First-principles data

crystal; case; theory; remark; isotropic ⁷³Ge hyperfine coupling a [MHz]; axial ⁷³Ge hyperfine coupling b (A∥ = a + 2b) [MHz]
rutile germanium dioxide; cadmium-for-germanium substitution, charge 0, spin 1, about D2h symmetry, nucleus: Ge with 6 O at 1.87 to 1.89 Å, 3.46 Å from the atom with the most spin, mean of 4 alike; HSE06; the isotropic part lacks core polarization; 3.04; -0.08
zinc-blende Si0.5Ge0.5; manganese interstitial, an ordered alloy, charge 0, spin 3/2, about C3v symmetry, nucleus: Ge with 4 Si at 2.38 to 2.40 Å, 4.9 Å from the atom with the most spin; r²SCAN on HSE06 geometries; "the ground state is unsure; the isotropic part lacks core polarization"; -4.33; -0.53